Simulation summary

formula  system  functional  remark  T$_{max}$ of the ALD window (temperature scan from 50 to 400 °C) [°C]
Ir thermal ALD (CpIr(C2H4)2/purge/O$_{2}$/purge) on Ir(100)  doses: 10 Pa for 2 s then 100 Pa for 10 s, with 5 s purges  a mean-field microkinetic model on rev-vdW-DF2 (worse than guessing on published processes)  this model missed its lab check; the model has no sink for the precursor's carbon, so any that stays limits growth; no sign that the precursor is stable; the precursor may go on decomposing, so the real window may end far lower; the film may be impure; near this end, the outcome rests on a by-product's vapour pressure, which is very unsure; near this end, etching may be this functional's error  375
thermal ALD of Ni on Ni(111) from NiCp(NO), then N2O  doses: 10 Pa for 2 s then 100 Pa for 10 s, with 5 s purges  a mean-field microkinetic model on optB88-vdW//rev-vdW-DF2 (worse than guessing on published processes)  this model missed its lab check; the model has no sink for the precursor's carbon, so any that stays limits growth; no sign that the precursor is stable  400
Pt(111) substrate under thermal ALD cycles of MeCpPtMe3 followed by H$_{2}$O$_{2}$  doses: 10 Pa for 2 s then 100 Pa for 10 s, with 5 s purges  a mean-field microkinetic model on rev-vdW-DF2 (worse than guessing on published processes)  this model missed its lab check; the model has no sink for the precursor's carbon, so any that stays limits growth; no sign that the precursor is stable; saturation is unsure, as dense layers rebuild the surface; the precursor may go on decomposing, so the real window may end far lower; the film may be impure  400
Ru-on-Ru(10$\bar{1}$1) thermal ALD with a Ru(C$_{6}$H$_{6}$)(η⁴-1,3-C6H8) half-cycle followed by the N$_{2}$H$_{4}$ half-cycle  doses: 10 Pa for 2 s then 100 Pa for 10 s, with 5 s purges, chd: 1,3-cyclohexadiene  a mean-field microkinetic model on optB88-vdW//rev-vdW-DF2 (worse than guessing on published processes)  this model missed its lab check; the model has no sink for the precursor's carbon, so any that stays limits growth; no sign that the precursor is stable  400
thermal atomic layer deposition of rhodium on Rh(100) from Rh(hfac)(CO)$_{2}$ followed by O$_{2}$ and then H$_{2}$  doses: 10 Pa for 2 s then 100 Pa for 10 s then 100 Pa for 10 s, with 5 s purges, hfac: hexafluoroacetylacetonate  a mean-field microkinetic model on rev-vdW-DF2 (worse than guessing on published processes)  this model missed its lab check; the model has no sink for the precursor's carbon, so any that stays limits growth; no sign that the precursor is stable; saturation is unsure, as dense layers rebuild the surface; the precursor may go on decomposing, so the real window may end far lower  400
CoSi$_{2}$ thermal ALD recipe (first pulse: Co(TMEDA)Cl$_{2}$, second pulse: SiH$_{3}$Cl, substrate: Co/Si-terminated CoSi$_{2}$(110))  doses: 10 Pa for 2 s then 100 Pa for 10 s, with 5 s purges, tmeda: tetramethylethylenediamine  a mean-field microkinetic model on rev-vdW-DF2 (worse than guessing on published processes)  this model missed its lab check; growth from the precursor alone may be false; the model has no sink for the precursor's carbon, so any that stays limits growth; no sign that the precursor is stable; some by-products' volatility is assumed; a dose's limit may be the assumed depth at some temperatures  300
thermal ALD of W on W(110) from WH2Cp2, then O2  doses: 10 Pa for 2 s then 100 Pa for 10 s, with 5 s purges  a mean-field microkinetic model on r²SCAN+rVV10//rev-vdW-DF2 (worse than guessing on published processes)  this model missed its lab check; the growth of metal is probably false, as such processes give oxides; the precursor already loosens a ligand as it lands; the model has no sink for the precursor's carbon, so any that stays limits growth; no sign that the precursor is stable; saturation is unsure, as dense layers rebuild the surface  400